Calculated properties

reaction Ru(chd)(CO)3* + O* → Ru(CO)3* + cyclo[CH(O)CH2CH2CHCHCH]* on Ru(10-11), chd: 1,3-cyclohexadiene
functional: harmonic transition-state theory on optB88-vdW//rev-vdW-DF2
remark: the same calculation in rev-vdW-DF2 missed its lab check on barriers; a ligand is bound by another atom than usual; only an estimate, as no saddle converged
log10 of the reverse rate coefficient in s⁻¹ per surface site at 300 °C, for unit coverages of the reacting species: 0.6

grain-boundary diffusion of Pd along the Σ11 (113)[1-10] symmetric tilt boundary of fcc Ir
functional: RPBE
remark: the same calculation in r2SCAN missed its lab check
segregation energy relative to the most stable site in bulk Ir (negative = favourable): -0.23 eV

gaseous SeCl(SMe), name: chloro(methanethiolato)selenium
functional: G0W0@ωB97X-D3(BJ)//ωB97X-D3(BJ)
binding energy of the occupied level numbered 7 from the HOMO, degenerate sets counted once: 14.2 eV
binding energy of the occupied level numbered 8 from the HOMO, degenerate sets counted once: 15.5 eV
binding energy of the occupied level numbered 9 from the HOMO, degenerate sets counted once: 19.6 eV

monoclinic ZrO<sub>2</sub> (P2<sub>1</sub>/c, no. 14), As substituting for O, O site type: 4 × Zr at mean 2.21 Å, spin polarization 0 μB at q = +5 and 1 μB at q = +4, metastable minimum used for q = +5
functional: r2SCAN
remark: it has rearranged away from the named sites; one charge is never the lowest (negative U); an unsure charge correction; such energies were too low in their lab check
vertical transition energy for radiative electron capture, initial charge state +5: 0.72 eV

diffusion of the Si self-interstitial along the coincidence interface of tetragonal WSi2(110) with Si-terminated 3C-SiC(111), 4:9 supercell match, relative rotation 0.2°, with the strain (-1.7% and -2.5%) applied to SiC
functional: PBEsol
remark: the same calculation in r2SCAN missed its lab check; an idealized interface
E<sub>seg</sub> relative to the same defect in bulk WSi<sub>2</sub> (negative = bound): -3.44 eV

wurtzite (B4) ZnO with a bare (10-10) surface, surface Zn atom (bonded to 3 O, and to Cl of the adsorbate; level with the adsorbate-free surface's top heavy atom) beside intact adsorbed MoO2Cl2, surface coverage 0.75 nm⁻²
functional: PBEsol ΔSCF on r²SCAN+rVV10 geometries
remark: its lab check passed, but had no case like this; partly dissociated, with a bond stretched by over 18%; at best metastable, as a reacted form is lower
Zn 2p3/2 binding energy shift relative to the substrate peak: 0.87 eV

A-type La<sub>2</sub>O<sub>3</sub>, Cr substituting for La, charge 0, spin 3/2, about Cs symmetry, nucleus: Cr with 4 O at 1.86 to 1.94 Å, part of the defect and with the most spin
functional: HSE06
remark: not checked against measurements
⁵³Cr quadrupole coupling constant: -23.0 MHz
η<sub>EFG</sub>: 0.48

surface reaction *HCl → *Cl + *H on the Rh(211) surface already carrying 5.6 chlorine atoms per nm², slab cell with a surface area of 1.07 nm²
functional: RPBE//rev-vdW-DF2
remark: the reactant is unbound in this method, so this means little
activation energy from the adsorbed reactant: 0.17 eV

Ge dangling bond with mixed back-bonding (two Si, one Ge) near SiO<sub>2</sub>-covered relaxed Si<sub>0.5</sub>Ge<sub>0.5</sub>(001), 0.9 Å into the Si0.5Ge0.5 from interface 1, total charge 0, reaction: Ge• + H2S → Ge-SH + H
functional: LC-ωPBE
remark: one path at one site in one model; the released atom ends up bonded, not free; r2SCAN's zero-point terms may not suit the hybrids; not checked against measurements
apparent activation energy relative to the separated neutral dangling bond and gas-phase H<sub>2</sub>S: 1.56 eV

Ta2AlC (P63/mmc), Au migration by the vacancy mechanism, on Al's site, paired with a vacancy of Al
functional: r2SCAN
remark: this method missed its lab check
activation energy for diffusion with a frozen-in vacancy concentration: 0.74 eV

BN (F-43m, no. 216), primary B recoil, primary knock-on atom with 4 bonds to N, initial kinetic energy 117 eV, directed along [-1 1 0.2], 43° from head-on with a bonded neighbor, aimed 0.3 Å wide of the B atom 2.5 Å ahead, one 184-atom simulation at 0 K
functional: r²SCAN molecular dynamics
final number of boron vacancies (V_B): 0.00
final number of nitrogen vacancies (V_N): 2
final N<sub>int</sub> + N<sub>off</sub>-site + N<sub>antisite</sub>: 4
number of replacement atoms (excluding antisites): 2
final PKA displacement: 2.5 angstrom

gallium aluminum antimonide GaAlSb<sub>2</sub> (P-4m2, no. 115), B in an interstitial position, ordered alloy, under the most favorable growth conditions for the defect, Δμ_B = 0 eV relative to the elemental phase
functional: r²SCAN+rVV10 with HSE06 band edges
remark: a lower state may be missing; the guest may have taken a host atom's site; not checked against measurements
defect formation energy ΔH<sub>D</sub>,q (q = +1, E<sub>F</sub> = E<sub>V</sub>): 2.99 eV
defect formation energy at mid-gap: 3.53 eV

clean β-Si<sub>3</sub>N<sub>4</sub>(10-10) surface, surface N atom (bonded to 2 Si, and to C of the adsorbate; level with the adsorbate-free surface's top heavy atom; one of 2 alike) beside intact adsorbed CO, surface coverage 0.76 nm⁻²
functional: HSE06 ΔSCF on r²SCAN+rVV10 geometries
remark: its lab check passed, but had no case like this; a bond of the surface opens
N 1s BE (vs. E<sub>vac</sub> of the adsorbate-free surface, one-point calibration to experiment): 403.86 eV
N 1s binding energy shift relative to the substrate peak: 0.28 eV

hydroxylated (-111) face of monoclinic-phase HfO<sub>2</sub> with singly coordinated OH at 2.3 nm⁻² and bridging OH at 2.3 nm⁻², band of the Hf-O stretch of O bonded to two Hf (one mode per cell) at the reacting site after the step O-H* + O-HfCl3* → (O)2HfCl2* + HCl (earlier: HfCl4 binds at O-H and loses Cl as HCl), 1.3 nm² per periodic cell
functional: rev-vdW-DF2
remark: not checked against measurements; the product may have lower forms; less sure, as it couples to atoms that were held
out-of-plane IR intensity per cell: 19 km/mol

zinc blende SiGe, pair made of C substituting for Si and H in an interstitial position, ordered alloy, charge state 0, C_3v symmetry
functional: HSE06 at r²SCAN's lattice
d(H–C) at the defect (64-atom host supercell, 1 k-point): 1.105 angstrom

amorphous ternary oxide containing gallium and zinc in a mole ratio of 5 to 1, Ga atom (bonded to 4 O; to 5 O without the defect; 3.91 Å from the defect) at an O vacancy holding one H (charge -1; as H on metal; the missing O was bonded to 3 Ga; nearest metals Ga at 1.8 Å, Ga at 1.8 Å, Ga at 1.9 Å, Zn at 3.6 Å and Ga at 3.6 Å)
functional: r2SCAN
remark: such values missed their lab check; a learned potential made the glass; metals trap two of the electrons
⁷¹Ga quadrupolar coupling constant C_Q: -22.5 MHz
quadrupolar asymmetry: 0.24

reaction Pt(CH3)3(Cp)* → Pt(CH3)3* + (Cp)* on Si-terminated PtSi(011) (axes b < a < c) precovered with 15.8 Si per nm², slab cell with a surface area of 1.58 nm²
functional: optB88-vdW//rev-vdW-DF2
remark: the same calculation in rev-vdW-DF2 missed its lab check on clean surfaces' barriers; the search may have missed a lower arrangement of the layer; DFT didn't follow the whole path
activation energy from the adsorbed reactant: 0.36 eV
apparent activation barrier, referenced to the gas-phase reactant: -0.42 eV

non-crystalline ZrSiO<sub>4</sub>, one triplet O2 molecule, at one cell's bottleneck, in a ring of 2 Zr, 4 Si and 6 O atoms, centred 1.7 Å from the nearest atom of the undisturbed glass, closest contact O to O 2.41 Å
functional: r²SCAN on r²SCAN+rVV10 geometries
remark: not checked against measurements; a learned potential made the glass; the search can miss sites where the gas takes an electron or reacts
permeation activation energy E<sub>P</sub> (maximum along the most favorable pathway through the glass, measured from the free gas): 2.31 eV
E<sub>TS</sub> − E<sub>min</sub> for diffusion (TS: highest point of the easiest path through the glass, min: lowest-energy site): 2.34 eV

amorphous ternary oxide containing indium and gallium in a mole ratio of 1 to 2, O atom (bonded to 2 In and 2 Ga at 1.95 to 2.25 Å), pristine, quenched model 6
functional: r²SCAN with semicore states
remark: such values missed their lab check; a learned potential made the glass
¹⁷O QCC (C_Q): 2.63 MHz

amorphous oxide with a metal composition of In:Ga:Zn = 3:2:1, Zn atom (bonded to 5 O; 3.63 Å from the defect) at interstitial H (charge -1; as a hydroxyl; nearest metals Ga at 2.5 Å, Ga at 2.6 Å, Ga at 2.6 Å, In at 2.8 Å and In at 2.8 Å)
functional: r2SCAN
remark: not checked against measurements; a learned potential made the glass; it may ionize in a larger cell; metals trap two of the electrons, and in HSE06 such forms are almost never as stable as charge +1; includes a lasting rearrangement of the glass; without the cell's charged background, about 0.2 eV higher per unit of positive charge; with the core hole its sign may differ
initial-state Zn 1s core-level binding energy shift relative to the Zn average in the defect-free film: -0.22 eV
initial-state ΔBE(Zn 1s) vs. the same atom without the defect: 0.12 eV

extra H atom at an interstitial site near the amorphous La<sub>2</sub>O<sub>3</sub>/amorphous SiO<sub>2</sub> interface, interface 1, depth 2.8 Å into a-La<sub>2</sub>O<sub>3</sub>, CN(La) = 1 and CN(O) = 1 for charge +1, CN(La) = 4 for charge -1
functional: HSE06
remark: one site in one model; not converged with the cell's size; its depth differs with its charge; this method missed its lab check
(+1/-1) charge transition level above the VBM of amorphous La<sub>2</sub>O<sub>3</sub>: 3.24 eV
thermodynamic transition level (+1/-1), energy below the conduction band minimum of amorphous La<sub>2</sub>O<sub>3</sub>: 1.49 eV
(+1/-1) charge transition level above the VBM of amorphous SiO<sub>2</sub>: 5.34 eV
thermodynamic transition level (+1/-1), energy below the conduction band minimum of amorphous SiO<sub>2</sub>: 2.14 eV

TiO2 (P42/mnm), (001) surface, rutile-type structure, 17.7 Å slab, with a stepped cut in a cell of 4.60 × 9.19 Å, for the Ti atom 0.31 Å below the outermost atom
functional: r2SCAN
remark: may depend on the slab's thickness
q<sub>Bader</sub>: 2.21 e
shortest titanium-oxygen distance: 1.777 angstrom

tetragonal MgF<sub>2</sub>, Au substituting for Mg
functional: DD-RSH-CAM
nearest-neighbour distance d<sub>NN</sub> of Au (neighbour: F), charge -1: 2.28 angstrom
off-center distance of the Au dopant, charge state -1: 0.02 angstrom
nearest-neighbour distance d<sub>NN</sub> of Au (neighbour: F), charge -3: 2.55 angstrom
off-center distance of the Au dopant, charge state -3: 1.52 angstrom

non-crystalline ZnSnO<sub>3</sub>, reaction Sn-O + HF → Sn-F + H-O of one molecule with one Sn-O bond, for cleavage of one typical Sn–O bond of length 1.96 Å, Sn center bound to 5 O, departing O bound to 1 Sn and 2 Zn, angles at O of 110° and 112° to the bond
functional: PBE0-D3(BJ) on r²SCAN+rVV10 geometries
remark: a learned potential made the glass
computed E<sub>g</sub> (Γ point, unreacted cell without the molecule): 3.13 eV